DFT results

1. SrO2 in Immm, +2% uniaxial strain along [100], other dimensions held: hybrid DFT (HSE06) average nearest-neighbor distance 1.844 Å, shortest O–X distance (X in the first shell) 1.485 Å, maximum distance from O to its first-shell neighbors 1.485 Å
2. NaLiBe2P2 in P-3m1, on the lattice of NaLiBe2As2: HSE12 calculated smallest direct gap 2.958 eV
3. ZrTiNSe in P-6m2: WC (remark: doubtful: it includes the strain energy of another functional's geometry) ΔE_f -1.6 eV atom⁻¹
4. K2BeGeTe4 in I-4, ε_biax = +3% in the (001) plane: DFT (r2SCAN) total energy per atom referenced to zero strain 8.373 meV/atom, average in-plane stress (tensile positive) 1.285 GPa
5. La2Pt2Hg intermetallic in Immm, at the lattice parameters of La2Pt2Zn: hybrid DFT (HSE06) calculated bandgap 0.0 eV
6. WNi3 intermetallic in R-3m: DFT-PBEsol V/N 12 Å³/atom
7. H2As2ZrO6 in P-3: HSE06+D3 highest zone-center phonon frequency of the computed cell 2362 cm-1
8. Y2TiNiCu2Al3 in Amm2: HSE12s near-Fermi-level density of states (DOS, window half-width ≈ 0.2 eV) 0.677 states/eV per atom
9. Sc2InAlN4 in Pm, +1% uniaxial strain along [010]: DFT (r2SCAN) frequency of the lowest Γ-point optical mode (negative values denote imaginary frequencies) 120.6 cm-1, mean clamped-ion dielectric constant 5.900, n_avg (long-wavelength limit, mean over directions) 2.429
10. YIrCoSi2 (yttrium iridium cobalt silicide) in I-4m2: PET-OMat-S (machine-learned potential) ΔE_f -1.0 eV atom⁻¹
11. ordered MgS0.5Se0.5 in P3m1: MN15 calculated smallest direct gap 5.057 eV
12. NaBaCaAgBr6 in R3: PET-OMat-S (machine-learned potential) Voigt–Reuss–Hill shear modulus 5.78 GPa, VRH-averaged elastic modulus E 15.82 GPa, second-order elastic constant C11 28.44 GPa, second-order elastic constant C12 17.20 GPa, second-order elastic constant C13 15.76 GPa, second-order elastic constant C33 26.04 GPa